Simulation summary

Q: What does DFT-r2SCAN give for substitutional Ge on the Si site in AuTi₄SiN₂ [P6̄m2] (1 out of 4)?
A: The unit cell dimension a is 3.015 angstrom, the unit-cell parameter c is 13.12 angstrom, the average of the 12 shortest interatomic distances from the doping site is 2.846 angstrom and the lattice volume change on a per-atom basis is 0.451 %.